r2SCAN+rVV10 gives the (331) surface of Sc2GaAl in Fm-3m a surface energy γ of 1.54 J/m2.
r2SCAN+U+rVV10 gives orthorhombic NaW(O2)F5(100) surface in Fmm2 a surface energy γ of 0.15 J/m2.
r2SCAN+U+rVV10 predicts that orthorhombic rubidium manganese zirconium fluoride RbMnZrF7(130) surface in Cmcm has a surface energy γ of 0.51 J/m2.
r²SCAN predicts that rhombohedral iron cobalt germanide Fe4CoGe2(0001) surface in R-3m has a surface energy γ of 1.09 J/m2.
r2SCAN+rVV10 gives trigonal Ge2TeO6(11-22) surface in P-31m a surface energy γ of 0.85 J/m2.
r²SCAN gives the (130) facet of monoclinic Na2InAlSn4 intermetallic in P2_1 (remark: may be polar) a surface energy γ of 0.57 J/m2.
r²SCAN predicts that the (10-10) facet of rhombohedral NbW3 intermetallic in R-3m has a surface energy γ of 3.50 J/m2.
r²SCAN gives tetragonal neodymium bismuth oxide Nd2BiO(110) surface in P4/nmm a surface energy γ of 0.83 J/m2.
r²SCAN predicts that L12 VRh3(111) surface has a surface energy γ of 2.47 J/m2.
r²SCAN predicts that rhombohedral In3SbO6(0001) surface in R-3 has a surface energy γ of 0.43 J/m2.
r²SCAN gives Ta2Ni3Si Laves phase(0001) surface a surface energy γ of 2.60 J/m2.
r²SCAN predicts that trigonal calcium bismuth oxide CaBi2O6(11-21) surface in P-31m has a surface energy γ of 0.78 J/m2.
r²SCAN predicts that tetragonal magnesium iron aluminum nitride MgFe2AlN4(110) surface in I-4 has a surface energy γ of 1.61 J/m2.
r²SCAN predicts that monoclinic BiBO3(10-1) surface in Cc has a surface energy γ of 0.43 J/m2.
r²SCAN predicts that orthorhombic hafnium titanium oxide HfTi5O12(010) surface in Cmmm has a surface energy γ of 0.67 J/m2.
r²SCAN predicts that rhombohedral La4PtCTe2(01-18) surface in R-3m has a surface energy γ of 0.49 J/m2.
r²SCAN gives monoclinic scandium indium sulfide Sc2InS4(201) surface in C2/m a surface energy γ of 0.46 J/m2.
r²SCAN predicts that orthorhombic ordered SnTe0.5S0.5(021) surface in Pmn2_1 has a surface energy γ of 0.19 J/m2.
r2SCAN+U gives monoclinic nickel niobium oxide NiNb2O6(110) surface in P2_1/c a surface energy γ of 0.89 J/m2.
r2SCAN+rVV10 predicts that the (001) surface of Rb6PdGe4Cl24 in Cm (another cut) has a surface energy γ of 0.09 J/m2.
r²SCAN predicts that monoclinic GaAsO4(10-2) surface in P2_1/c has a surface energy γ of 1.22 J/m2.
r²SCAN predicts that the (110) surface of CoNiBe2 in Pmc21 has a surface energy γ of 2.48 J/m2.
r²SCAN predicts that the (100) surface of AgSi2P3 in Cmc21 has a surface energy γ of 0.70 J/m2.
r2SCAN+rVV10 gives monoclinic lithium silver selenide LiAgSe2(110) surface in P2_1/c (remark: may be polar) a surface energy γ of 0.43 J/m2.